Calculated properties

compound, space group, case, theory, remark, result
Zn2Si, Fm-3m, -, HSE12s, -, density of states within about 0.2 eV of the Fermi level 0.167 states/eV per atom; mean Fermi velocity 10.20 10⁵ m/s; shear modulus (Hill average) 35.17 GPa; Young's modulus (Hill average) 91.21 GPa; elastic constant C11 109.5 GPa; elastic constant C12 57.47 GPa
Nb2Pd, "P4/nmm, No. 129", -, DFT (PBEsol), -, lowest optical phonon at the zone centre (negative if imaginary) 70.48 cm⁻¹
Co2FeGa, "P4/mmm, No. 123", -, PET-OMat-S (machine-learned potential), -, lowest optical phonon at the zone centre (negative if imaginary) 124.3 cm⁻¹
Sr2SiGeO6, "P21, No. 4", -, MS0, -, mean electron effective mass 0.46 electron masses
Y2SiS, "P4/mmm, No. 123", -, hybrid DFT (HSE06), without LO-TO splitting, highest zone-center phonon frequency 311 cm⁻¹
Cr4Ru, "I4/m, No. 87", under biaxial strain of +2% in the (001) plane, hybrid DFT (HSE06), -, volume 12.0 Å³ per atom
Zr2TiVN4, "P3m1, No. 156", -, DFT (LDA), -, density of states within about 0.2 eV of the Fermi level 0.526 states/eV per atom
double perovskite Ba2YSbO6, -, -, DSH, -, computed smallest direct gap 7.074 eV